Computed values

N-Nb2O5 [C2/m]
functional: rev-vdW-DF2
heat of formation: -2.8 eV atom⁻¹
measured: Nb2O5 (phase not stated): formation enthalpy = -1901 kJ/mol, or -2.815 eV/atom (298 K)

V15AlB16 [Pmm2]
functional: r²SCAN
heat of formation: -0.9 eV atom⁻¹

RaSiP2 [C2/c]
functional: r²SCANh
heat of formation: -0.8 eV atom⁻¹

Ti29N30 [P-1]
functional: r²SCAN
heat of formation: -1.9 eV atom⁻¹

Y(AsF6)(BF4)2 [P21/m]
functional: r²SCAN
heat of formation: -3.1 eV atom⁻¹

Hg3S2F2 [I213]
functional: r²SCAN
heat of formation: -0.9 eV atom⁻¹

Zn2In2Al3SbN8 [P1]
functional: r²SCAN+rVV10
heat of formation: -0.7 eV atom⁻¹

ScZrFeAl3 [R3m]
functional: r²SCAN
heat of formation: -0.5 eV atom⁻¹